- Bi2Ge3O9 in P63/m, -3.6% biaxial strain in the (11-20) plane, other dimensions held: HSE06+D3(BJ) calculated Eg 4.44 eV
- titanium dichloride in Fmm2, No. 42, (010) in-plane biaxial strain of +0.5%: DD-RSH-CAM calculated Eg 1.27 eV
- N₃O₃Y₅ in Pmm2, No. 25: DFT-PBEsol (remark: without LO-TO splitting) highest phonon wavenumber at q = 0 (without LO–TO splitting) 703 cm^-1
- CSi₈Sn in R3m, No. 160, under 6 GPa: revTPSS density of states N(E) averaged over approximately EF ± 0.2 eV 0.164 states/eV per atom
- HfMo₂O₁₀Ti in P1̄, No. 2, +1.6% uniaxial strain parallel to [001]: SevenNet-l3i5 (machine-learned potential) ΔE vs. the undeformed cell 2.642 meV/atom, uniaxial stress σ (positive in tension) 3.225 GPa
- 2H delafossite CuO₂Y, -4.5% equibiaxial strain in (0001), other strain components zero: DFT (LDA) (remark: doubtful) hole effective mass (harmonic mean over directions) 1.633 mₑ
- I₄MgV in P2/m, No. 10: r²SCAN+D3(BJ) shear modulus (VRH average) 11.43 GPa, VRH Young's modulus 28.57 GPa, maximum local spin moment 2.663 μB, ν (Hill average) 0.250
- BGeMn in P2₁/m, No. 11: HISS (remark: doubtful) calculated min. direct gap 1.029 eV